* L12 ScAl3, silver on the scandium site: DFT-PBEsol (remark: not checked against measurements) formation energy relative to the unstrained crystal at -1.5% hydrostatic volume strain 8 meV, formation energy relative to the unstrained crystal at +1.5% hydrostatic volume strain -9 meV, strain-induced change in formation energy, (001) biaxial strain of -2% -9 meV, strain-induced change in formation energy, (001) biaxial strain of +2% -42 meV, change in defect formation energy at -1% strain under uniaxial stress along [100] 0 meV, change in defect formation energy at +1% strain under uniaxial stress along [100] -8 meV
* ε-CoSi, platinum on the cobalt site: DFT-PBEsol (remark: a doubtful electronic state; not checked against measurements) formation energy relative to the unstrained crystal at -1.5% hydrostatic volume strain 164 meV, formation energy relative to the unstrained crystal at +1.5% hydrostatic volume strain -155 meV, strain-induced change in formation energy, (001) biaxial strain of -2% 278 meV, strain-induced change in formation energy, (001) biaxial strain of +2% -240 meV, change in defect formation energy at -1% strain under uniaxial stress along [100] 48 meV, change in defect formation energy at +1% strain under uniaxial stress along [100] -45 meV
* MgO (Fm-3m), vacancy of O next to a vacancy of O, in its lowest form at each charge: hybrid DFT (HSE06) (remark: the supercell may bias an open shell's anisotropy; not checked against measurements) ΔE_form at ε_vol = -1.5% (hydrostatic), q = +1, EF at VBM 66 meV, ΔE_form at ε_vol = +1.5% (hydrostatic), q = +1, EF at VBM -73 meV, E_f(ε) − E_f(0) for charge state q = +1 with EF at the VBM, biaxial strain ε = -2% in the (001) plane, most favorable orientation 121 meV, E_f(ε) − E_f(0) for charge state q = +1 with EF at the VBM, biaxial strain ε = +2% in the (001) plane, most favorable orientation -136 meV, change in defect formation energy at -1% strain under uniaxial stress along [110] for charge state +1, most favorable orientation, Fermi level at the VBM 49 meV, change in defect formation energy at +1% strain under uniaxial stress along [110] for charge state +1, most favorable orientation, Fermi level at the VBM 10 meV
* B2 NiAl (Pm-3m), Mo on Al's site: DFT-PBEsol (remark: not checked against measurements) formation energy relative to the unstrained crystal at -1.5% hydrostatic volume strain 71 meV, formation energy relative to the unstrained crystal at +1.5% hydrostatic volume strain -66 meV, strain-induced change in formation energy, (001) biaxial strain of -2% 48 meV, strain-induced change in formation energy, (001) biaxial strain of +2% -76 meV, change in defect formation energy at -1% strain under uniaxial stress along [100] 9 meV, change in defect formation energy at +1% strain under uniaxial stress along [100] -10 meV